Calculated properties

Crystal	Symmetry	Functional	Lattice parameter a [angstrom]	c lattice constant [angstrom]	Theoretical density [g/cc]	Mean NN distance [angstrom]
PbSnNCl	R3m	DFT (PBEsol)	3.591	22.52	7.439	2.595
tetragonal ordered LiTa₀.₅Nb₀.₅O₃	P4/m	DFT (PBEsol)	5.365	3.914	5.656	2.047